Crystal; Case; Functional; Remark; Initial-state part of ΔEB(O 1s) w.r.t. the mean EB of interior sites in amorphous SiO₂ with the defect absent [eV]; O 1s final-state shift, referenced to the mean peak position in the interior of the pristine amorphous SiO₂ [eV]
SiO2 on Si(110); "O atom (bonded to 2 Si at 1.62 to 1.66 Å with an angle of 142°; 3.3 Å from the defect's centre; 0.9 Å into the amorphous SiO2 from the interface) at a Si dangling bond (backed by three Si, a centre of the Pb family) (charge 0; spin moment 1 μB; 0.8 Å into the Si from the interface) in a stack"; PBEsol ΔSCF on HSE06 geometries; "atoms' shifts narrowly missed their lab check; one small model of the interface"; 0.09; -1.01